| crystal | system | functional | remark | result |
|---|---|---|---|---|
| the reaction SiICH3* → SiCH3* + I* on Si-terminated Mo3Si(110) | - | r²SCAN+rVV10//rev-vdW-DF2 | not checked against measurements | reaction energy for separately adsorbed reactants and products -0.22 eV |
| loss of one H atom from adsorbed CH3OH to the surface, forming CH3O* and H*, on Al-terminated Al3Ta(110) | - | optB88-vdW//rev-vdW-DF2 | not checked against measurements | reaction energy for separately adsorbed reactants and products -0.91 eV |
| Ta3N5 in the amorphous state | reaction Ta-N + H2O → Ta-OH + H-N of one molecule with one Ta-N bond, at one 2.06 Å bond picked for a low transition state, with the attacked Ta bonded to 6 N, and the leaving N to 3 Ta at angles of 103° and 119° to the bond | PBE0-D3(BJ) on r²SCAN+rVV10 geometries | the same calculation in r2SCAN+rVV10 missed its lab check on reaction energies; a learned potential made the glass; other bonds change too; the search is unsure in glasses with a metal; the attacked bond doesn't fully break | energy of the product minus that of the free molecule plus the empty glass -0.84 eV |
| *CH2CHCH2O → *CH2CHCH2 + *O over Ru(0001) | - | rev-vdW-DF2 | not checked against measurements | reaction energy for separately adsorbed reactants and products -0.97 eV |
| splitting of an adsorbed H2 molecule into 2 H adatoms on Cl-precovered Mo(110), Cl coverage 8.9 nm⁻² | 1.12 nm² cell | RPBE//rev-vdW-DF2 | not checked against measurements; the layer rearranges into a higher form than its reference, and a lower one may exist | reaction energy for separately adsorbed reactants and products 0.03 eV |
| amorphous Ta2O5 with 4.7 OH per nm² | reaction O-H* + Ru(PhEt)(Et-chd) → O-Ru(PhEt)(Et-chd·H)* (Ru(PhEt)(Et-chd) = (1-ethyl-1,4-cyclohexadiene)(ethylbenzene)ruthenium), 1.27 nm² cell | r²SCAN+rVV10 | not checked against measurements; a structure isn't fully relaxed; one patch of a glass that a learned potential made; the path runs on past a lower product; the slab has a lower form | ΔEr for forming the adsorbed products from the non-interacting reactants -1.06 eV |
| Re(0001) + 1.0 O nm⁻² (terrace) | etch step *ReO + *O → ReO2(g) (the Re is an adatom, and takes O from the terrace), 1.05 nm² cell | r²SCAN+rVV10 | not checked against measurements; the open-shell product is less sure | reaction energy to the separated products 5.83 eV; product desorption energy 5.47 eV; negative of the adsorption energy of the gaseous product in its most stable adsorbed form found 5.98 eV |
| the reaction Ni(CH2CHCH2)(Cp)* + H* → Ni(CH2CHCH2)* + CpH* on Ni(111) | - | optB88-vdW//rev-vdW-DF2 | this method puts whole depositions too far uphill | reaction energy for separately adsorbed reactants and products -0.97 eV |
| non-crystalline Si3N4 with areal densities of 4.3 fluorine atoms/nm² and 4.3 NH groups/nm² | etch step (*N)2SiF2 + HF(g) → (*N)SiF3 + *NH (HF breaking the Si-N back bond; once the site has reacted with 1 HF), at the Si that starts bonded to F at 1.58, F at 1.58, N at 1.72 and N at 1.74 Å, whose 1.72 Å bond breaks, 1.16 nm² cell | r²SCAN+rVV10 | not checked against measurements; its edge-sharing tetrahedra may be unusually reactive; one patch of a glass that a learned potential made; one site of one small amorphous model; the surface is metastable, as it has a lower form | ΔE (separated reactants → product) -1.09 eV |
| surface decomposition of SiI3* to SiI2* + I* on the Si termination of tetragonal-phase MoSi2(112) | - | RPBE//rev-vdW-DF2 | not checked against measurements; a pose with a barely broken bond is lower | reaction energy for separately adsorbed reactants and products -0.38 eV |
| elementary step CH3N* + * → CH2N* + H* on C54-TiSi2(111) with Si termination | - | RPBE//rev-vdW-DF2 | not checked against measurements | reaction energy for separately adsorbed reactants and products 0.77 eV |
| OH-terminated amorphous SiO2 (4.1 OH nm⁻²) | reaction acetone → C3H6O* (in which the surface's O-Si bond parts), 1.45 nm² cell | HSE06-D3(BJ)//r²SCAN+rVV10 | not checked against measurements; one patch of a glass that a learned potential made; the slab has a lower form | ΔEr for forming the adsorbed products from the non-interacting reactants -1.28 eV |